First-principles data

Q: What does r²SCAN give for ScHf5P6 (scandium hafnium phosphide) [C2/m, #12]?
A: The colour CIELAB (L*) is 66, the colour CIELAB (a*) is 0.00, the colour CIELAB (b*) is 0.00 and the colour CIELAB (C*) is 1.